Computed values

When Fe3CoGa [Cm] is calculated with r²SCAN+rVV10, the mass per unit volume is 8.32 g/cc, the formation energy ΔEcp relative to the most competing phases is 59 meV atom⁻¹, the cohesive energy of the solid is 4.68 eV per atom and the D(EF) is 0.45 per eV per atom.
We ran r²SCAN+rVV10 on ordered Ga0.5Al0.5Sb [R3m, #160] and found that its mass per unit volume is 4.89 g/cc, its formation energy ΔEcp relative to the most competing phases is 3 meV atom⁻¹ and its cohesive energy of the solid is 3.30 eV per atom.
We ran r2SCAN on Ni2La2Si [Immm, #71] and found that its mass per unit volume is 7.03 g/cc, its formation energy ΔEcp relative to the most competing phases is 48 meV atom⁻¹, its cohesive energy of the solid is 4.90 eV per atom and its D(EF) is 0.61 per eV per atom.
We ran r²SCAN+rVV10 on InCd2LiTe4 [I-42m, #121] and found that its mass per unit volume is 5.25 g/cc, its formation energy ΔEcp relative to the most competing phases is -1 meV atom⁻¹ and its cohesive energy of the solid is 2.73 eV per atom.